DFT results

## cubic CoSi [P213], B20 structure, tensile strain along [110] with all other stress components zero
DFT-r2SCAN results
bond length d of the most stretched Co–Co pair at a tensile strain of 12.5%: 3.059 Å
bond length d of the most stretched Co–Co pair at a tensile strain of 13.2%: 3.094 Å
bond length d of the most stretched Co–Co pair at a tensile strain of 15%: 3.222 Å